formula  symmetry  method  states at the Fermi level per eV per atom of its element (Sr 4d)  states at the Fermi level per eV per atom of its element (Y 4d)  states at the Fermi level per eV per atom of its element (Si 3p)
SrYSi3  Cmcm  r²SCAN  0.66  0.56  0.28